Simulation summary

alpha-Mg2V2O7, substitutional Si on the vanadium site (Si(V)), 4e site at (0.19, 0.02, 0.81), most favorable growth conditions for the defect by r2SCAN with HSE06 band edges (remark: further charges may be stable) -> E_f(q = 0, E_F = E_VBM) 1.76 eV, E_f(q = -1, E_F = E_VBM) 3.64 eV
orthorhombic Ba(OH)I (Pnma), I antisite on the O site (I(O)), Δμ at the growth limit of lowest defect ΔH_f by r2SCAN+rVV10 with HSE06 band edges -> E_f(q = +1, E_F = E_VBM) 0.66 eV
orthorhombic BaNdGaO4 (P212121), Nd antisite on the Ba site (Nd(Ba)), Δμ at the growth limit of lowest defect ΔH_f by r2SCAN with HSE06 band edges (remark: further charges may be stable) -> E_f(q = +1, E_F = E_VBM) -2.58 eV, E_f(q = -1, E_F = E_VBM) 6.30 eV
monoclinic MgZn2(AsO4)2 (P21/c), substitutional vanadium on the Mg site, Δμ at the growth limit of lowest defect ΔH_f by r2SCAN with HSE06 band edges (remark: further charges may be stable) -> E_f(q = -3, E_F = E_VBM) 15.89 eV
BaAs2O6 (C2/c), La on Ba's site, in the growth that favours it most by r2SCAN with HSE06 band edges -> E_f(q = +1, E_F = E_VBM) -1.89 eV, E_f(q = -1, E_F = E_VBM) 5.64 eV
monoclinic BaGa2Ge2O8 (P21/c), substitutional Al on the Ge site (Al(Ge)), 4e site at (0.06, 0.08, 0.74), most favorable growth conditions for the defect by r2SCAN with HSE06 band edges (remark: further charges may be stable) -> E_f(q = 0, E_F = E_VBM) 1.77 eV, E_f(q = -1, E_F = E_VBM) 3.86 eV
SrWON2 (P1), C on O's site, site 1a at 0.25 0.75 0.27, in equilibrium with the phases into which the crystal would decompose by r2SCAN with HSE06 band edges -> E_f(q = +3, E_F = E_VBM) 0.04 eV
rhombohedral Ca4NiO6 (R-3c), Ni antisite on the Ca site (Ni(Ca)), 6a site at x = 0, y = 0, z = 0.25, in equilibrium with the competing phases the host would decompose into by r2SCAN with HSE06 band edges (remark: further charges may be stable) -> E_f(q = +2, E_F = E_VBM) -2.06 eV, E_f(q = +1, E_F = E_VBM) -1.18 eV, E_f(q = 0, E_F = E_VBM) 0.20 eV
Zn2GaPN4 (I-4), interstitial Ga, in equilibrium with the phases into which the crystal would decompose by r2SCAN with HSE06 band edges -> E_f(q = +3, E_F = E_VBM) -0.33 eV, E_f(q = +2, E_F = E_VBM) 1.98 eV, E_f(q = -1, E_F = E_VBM) 11.00 eV
Ba2InTaO6 (Fm-3m), W on Ta's site, in the growth that favours it most by r2SCAN with HSE06 band edges (remark: further charges may be stable) -> E_f(q = +1, E_F = E_VBM) -3.36 eV, E_f(q = 0, E_F = E_VBM) 0.75 eV, E_f(q = -1, E_F = E_VBM) 5.35 eV
zinc blende CdS (F-43m), Ta interstitial defect (Ta(i)), Δμ at the growth limit of lowest defect ΔH_f by r2SCAN with HSE06 band edges (remark: further charges may be stable) -> E_f(q = +5, E_F = E_VBM) -1.60 eV, E_f(q = +4, E_F = E_VBM) -1.12 eV, E_f(q = +3, E_F = E_VBM) -0.11 eV
CdZnO2 (Pna21), Cl on O's site, site 4a at 0.1 0.14 0.41, in the growth that favours it most by r2SCAN with HSE06 band edges (remark: further charges may be stable) -> E_f(q = +1, E_F = E_VBM) -1.48 eV, E_f(q = 0, E_F = E_VBM) 0.10 eV
orthorhombic SrTiO3 (Imma), substitutional Nb on the Ti site (Nb(Ti)), Δμ at the growth limit of lowest defect ΔH_f by r2SCAN with HSE06 band edges (remark: further charges may be stable; By its imaginary polar vibration the perfect crystal would distort at 0 K, and these numbers are for the undistorted form) -> E_f(q = +1, E_F = E_VBM) -3.25 eV, E_f(q = 0, E_F = E_VBM) 0.13 eV
double perovskite Ca2MgWO6, substitutional Li on the Mg site (Li(Mg)), Δμ at the growth limit of lowest defect ΔH_f by r2SCAN with HSE06 band edges -> E_f(q = +2, E_F = E_VBM) -0.29 eV
palmierite-type Ba3V2O8, substitutional Si on the vanadium site (Si(V)), Δμ at the growth limit of lowest defect ΔH_f by r2SCAN with HSE06 band edges -> E_f(q = 0, E_F = E_VBM) 1.53 eV, E_f(q = -1, E_F = E_VBM) 2.98 eV
tetragonal Ba3Y2O6 (I4/mmm), Ba-site vacancy (V(Ba)), 4e site at (0, 0, 0.18), most favorable growth conditions for the defect by r2SCAN with HSE06 band edges (remark: further charges may be stable) -> E_f(q = +2, E_F = E_VBM) 3.61 eV
CaGe2O5 (P-1), Tb on Ca's site, in the growth that favours it most by r2SCAN with HSE06 band edges (remark: further charges may be stable) -> E_f(q = -1, E_F = E_VBM) 7.01 eV
monoclinic Ca5Si2N6 (C2/m), interstitial Si (Si(i)), Δμ at the growth limit of lowest defect ΔH_f by r2SCAN with HSE06 band edges -> E_f(q = +3, E_F = E_VBM) -0.74 eV
orthorhombic MgSeO4 (Cmcm), substitutional Cu on the Mg site (Cu(Mg)), atomic chemical potentials pinned by the products of host decomposition by r2SCAN with HSE06 band edges -> E_f(q = +1, E_F = E_VBM) -0.69 eV, E_f(q = 0, E_F = E_VBM) 0.39 eV
tetragonal TiSn2O4 (P42/mbc), interstitial Ti (Ti(i)), Δμ at the growth limit of lowest defect ΔH_f by r2SCAN with HSE06 band edges -> E_f(q = +4, E_F = E_VBM) -0.67 eV, E_f(q = +3, E_F = E_VBM) 0.73 eV
rhombohedral Ba2NH (R-3m), substitutional Ho on the Ba site (Ho(Ba)), Δμ at the growth limit of lowest defect ΔH_f by r2SCAN with HSE06 band edges (remark: further charges may be stable) -> E_f(q = +1, E_F = E_VBM) -0.55 eV, E_f(q = 0, E_F = E_VBM) 1.43 eV
baddeleyite-type NbON, O antisite on the N site (O(N)), atomic chemical potentials pinned by the products of host decomposition by r2SCAN with HSE06 band edges (remark: further charges may be stable) -> E_f(q = +1, E_F = E_VBM) -2.44 eV, E_f(q = 0, E_F = E_VBM) 0.30 eV
orthorhombic BaHfF6 (Cmme), substitutional Al on the Hf site (Al(Hf)), Δμ at the growth limit of lowest defect ΔH_f by r2SCAN with HSE06 band edges (remark: further charges may be stable) -> E_f(q = 0, E_F = E_VBM) 1.41 eV, E_f(q = -1, E_F = E_VBM) 4.71 eV
rhombohedral Ba2SrTeO6 (R-3), substitutional vanadium on the Te site, Δμ at the growth limit of lowest defect ΔH_f by r2SCAN with HSE06 band edges (remark: further charges may be stable) -> E_f(q = +1, E_F = E_VBM) 0.20 eV, E_f(q = 0, E_F = E_VBM) 2.14 eV, E_f(q = -1, E_F = E_VBM) 3.72 eV, E_f(q = -2, E_F = E_VBM) 7.75 eV